Computed values

bare amorphous InGaZnO4 substrate, Cl atom (bonded to Ti) of intact adsorbed TiCl4, surface coverage 0.86 nm⁻²
functional: r2SCAN+rVV10
remark: one small patch, and a learned potential made the glass
bond length Cl-Ti: 2.20 Å
height above the adsorbate-free surface's top heavy atom: 2.5 Å